{"compound": "trigonal In2BiLaO6", "space_group": "P-3m1", "system": "ε_biax = -2.4% in the (0001) plane, all other strains zero", "method": "PET-OMat-S (machine-learned potential)", "E_strain [meV/atom]": 17.95, "mean in-plane stress (negative in compression) [GPa]": -8.009}
{"compound": "orthorhombic MoTaTi2Se8", "space_group": "Pmm2", "system": "under biaxial strain of -2.4% in the (010) plane", "method": "r2SCAN+rVV10", "density of states N(E) averaged over approximately E_F ± 0.4 eV [states/eV per atom]": 0.431}